DFT results

## tetragonal AgBTe2 (No. 122)
r²SCAN results
lattice thermal conductivity κa at room temperature from r2SCAN BTE calculations: 1.54 W/m·K
lattice contribution to the thermal conductivity along b at room temperature (Boltzmann transport, r2SCAN meta-GGA): 1.54 W/m·K
r2SCAN BTE lattice thermal conductivity along c at room temperature: 1.22 W/m·K
cutoff MFP giving half of the total lattice thermal conductivity at room temperature by the BTE with the r2SCAN meta-GGA: 19.4 nm
average lattice thermal conductivity κL at room temperature without isotope scattering (Boltzmann transport equation, r2SCAN): 1.47 W/m·K
four-phonon scattering fraction for heat-carrying modes at room temperature from the Boltzmann transport equation with r2SCAN: 16.5 %

## monoclinic ordered Ga0.75Al0.25N (No. 6)
r²SCAN+rVV10 results
lattice thermal conductivity κa at room temperature from r2SCAN BTE calculations: 130.63 W/m·K
lattice contribution to the thermal conductivity along b at room temperature (Boltzmann transport, r2SCAN meta-GGA): 170.90 W/m·K
r2SCAN BTE lattice thermal conductivity along c at room temperature: 136.97 W/m·K
cutoff MFP giving half of the total lattice thermal conductivity at room temperature by the BTE with the r2SCAN meta-GGA: 591.1 nm
average lattice thermal conductivity κL at room temperature without isotope scattering (Boltzmann transport equation, r2SCAN): 158.19 W/m·K
four-phonon scattering fraction for heat-carrying modes at room temperature from the Boltzmann transport equation with r2SCAN: 2.8 %

## orthorhombic Cu2SiO3 (No. 36)
r²SCAN results
lattice thermal conductivity κa at room temperature from r2SCAN BTE calculations: 4.79 W/m·K
lattice contribution to the thermal conductivity along b at room temperature (Boltzmann transport, r2SCAN meta-GGA): 2.82 W/m·K
r2SCAN BTE lattice thermal conductivity along c at room temperature: 3.59 W/m·K
cutoff MFP giving half of the total lattice thermal conductivity at room temperature by the BTE with the r2SCAN meta-GGA: 5.9 nm
average lattice thermal conductivity κL at room temperature without isotope scattering (Boltzmann transport equation, r2SCAN): 3.75 W/m·K
four-phonon scattering fraction for heat-carrying modes at room temperature from the Boltzmann transport equation with r2SCAN: 19.7 %

## tetragonal Cu2InBS4 (No. 82)
r²SCAN results
lattice thermal conductivity κa at room temperature from r2SCAN BTE calculations: 4.37 W/m·K
lattice contribution to the thermal conductivity along b at room temperature (Boltzmann transport, r2SCAN meta-GGA): 4.37 W/m·K
r2SCAN BTE lattice thermal conductivity along c at room temperature: 4.26 W/m·K
cutoff MFP giving half of the total lattice thermal conductivity at room temperature by the BTE with the r2SCAN meta-GGA: 64.4 nm
average lattice thermal conductivity κL at room temperature without isotope scattering (Boltzmann transport equation, r2SCAN): 4.38 W/m·K
four-phonon scattering fraction for heat-carrying modes at room temperature from the Boltzmann transport equation with r2SCAN: 12.9 %

## HfS2I2 (C2/m)
r²SCAN+D4 results
lattice thermal conductivity κa at room temperature from r2SCAN BTE calculations: 3.51 W/m·K
lattice contribution to the thermal conductivity along b at room temperature (Boltzmann transport, r2SCAN meta-GGA): 4.21 W/m·K
r2SCAN BTE lattice thermal conductivity along c at room temperature: 0.93 W/m·K
four-phonon scattering fraction for heat-carrying modes at room temperature from the Boltzmann transport equation with r2SCAN: 7.3 %
cutoff MFP giving half of the total lattice thermal conductivity at room temperature by the BTE with the r2SCAN meta-GGA: 45.7 nm
average lattice thermal conductivity κL at room temperature without isotope scattering (Boltzmann transport equation, r2SCAN): 2.75 W/m·K

## CuGa3P2Se2 (P-4m2)
r²SCAN results
lattice thermal conductivity κa at room temperature from r2SCAN BTE calculations: 12.51 W/m·K
lattice contribution to the thermal conductivity along b at room temperature (Boltzmann transport, r2SCAN meta-GGA): 12.51 W/m·K
r2SCAN BTE lattice thermal conductivity along c at room temperature: 6.92 W/m·K
cutoff MFP giving half of the total lattice thermal conductivity at room temperature by the BTE with the r2SCAN meta-GGA: 169.9 nm
average lattice thermal conductivity κL at room temperature without isotope scattering (Boltzmann transport equation, r2SCAN): 10.86 W/m·K
four-phonon scattering fraction for heat-carrying modes at room temperature from the Boltzmann transport equation with r2SCAN: 12.0 %

## orthorhombic Mg2OS (No. 59)
r²SCAN results
lattice thermal conductivity κa at room temperature from r2SCAN BTE calculations: 8.05 W/m·K
lattice contribution to the thermal conductivity along b at room temperature (Boltzmann transport, r2SCAN meta-GGA): 12.04 W/m·K
r2SCAN BTE lattice thermal conductivity along c at room temperature: 6.26 W/m·K
cutoff MFP giving half of the total lattice thermal conductivity at room temperature by the BTE with the r2SCAN meta-GGA: 10.7 nm
average lattice thermal conductivity κL at room temperature without isotope scattering (Boltzmann transport equation, r2SCAN): 9.05 W/m·K
four-phonon scattering fraction for heat-carrying modes at room temperature from the Boltzmann transport equation with r2SCAN: 13.6 %

## cubic ordered Sr0.25Ca0.75O (No. 221)
r²SCAN results
lattice thermal conductivity κa at room temperature from r2SCAN BTE calculations: 10.97 W/m·K
lattice contribution to the thermal conductivity along b at room temperature (Boltzmann transport, r2SCAN meta-GGA): 10.97 W/m·K
r2SCAN BTE lattice thermal conductivity along c at room temperature: 10.97 W/m·K
cutoff MFP giving half of the total lattice thermal conductivity at room temperature by the BTE with the r2SCAN meta-GGA: 74.5 nm
average lattice thermal conductivity κL at room temperature without isotope scattering (Boltzmann transport equation, r2SCAN): 11.05 W/m·K
four-phonon scattering fraction for heat-carrying modes at room temperature from the Boltzmann transport equation with r2SCAN: 9.0 %

## tetragonal Cu2BeSiTe4 (No. 121)
r²SCAN+rVV10 results
lattice thermal conductivity κa at room temperature from r2SCAN BTE calculations: 15.83 W/m·K
lattice contribution to the thermal conductivity along b at room temperature (Boltzmann transport, r2SCAN meta-GGA): 15.83 W/m·K
r2SCAN BTE lattice thermal conductivity along c at room temperature: 12.27 W/m·K
cutoff MFP giving half of the total lattice thermal conductivity at room temperature by the BTE with the r2SCAN meta-GGA: 178.8 nm
average lattice thermal conductivity κL at room temperature without isotope scattering (Boltzmann transport equation, r2SCAN): 15.21 W/m·K
four-phonon scattering fraction for heat-carrying modes at room temperature from the Boltzmann transport equation with r2SCAN: 15.0 %

## Ruddlesden–Popper Gd2Ti2O5S2
r²SCAN results
remark: without scattering by spins
lattice thermal conductivity κa at room temperature from r2SCAN BTE calculations: 8.28 W/m·K
lattice contribution to the thermal conductivity along b at room temperature (Boltzmann transport, r2SCAN meta-GGA): 8.28 W/m·K
r2SCAN BTE lattice thermal conductivity along c at room temperature: 2.98 W/m·K
average lattice thermal conductivity κL at room temperature without isotope scattering (Boltzmann transport equation, r2SCAN): 6.55 W/m·K
lattice thermal conductivity along the most conductive direction at room temperature (BTE, r2SCAN): 8.28 W/m·K

## hexagonal Li3As (No. 194)
r²SCAN+rVV10 results
lattice thermal conductivity κa at room temperature from r2SCAN BTE calculations: 3.53 W/m·K
lattice contribution to the thermal conductivity along b at room temperature (Boltzmann transport, r2SCAN meta-GGA): 3.53 W/m·K
r2SCAN BTE lattice thermal conductivity along c at room temperature: 3.44 W/m·K
cutoff MFP giving half of the total lattice thermal conductivity at room temperature by the BTE with the r2SCAN meta-GGA: 16.2 nm
average lattice thermal conductivity κL at room temperature without isotope scattering (Boltzmann transport equation, r2SCAN): 3.52 W/m·K
four-phonon scattering fraction for heat-carrying modes at room temperature from the Boltzmann transport equation with r2SCAN: 11.1 %

## rhombohedral ordered Mg0.5Hg0.5Te (No. 160)
r²SCAN+rVV10 results
lattice thermal conductivity κa at room temperature from r2SCAN BTE calculations: 1.77 W/m·K
lattice contribution to the thermal conductivity along b at room temperature (Boltzmann transport, r2SCAN meta-GGA): 1.77 W/m·K
r2SCAN BTE lattice thermal conductivity along c at room temperature: 1.13 W/m·K
cutoff MFP giving half of the total lattice thermal conductivity at room temperature by the BTE with the r2SCAN meta-GGA: 16.8 nm
average lattice thermal conductivity κL at room temperature without isotope scattering (Boltzmann transport equation, r2SCAN): 1.57 W/m·K
four-phonon scattering fraction for heat-carrying modes at room temperature from the Boltzmann transport equation with r2SCAN: 34.4 %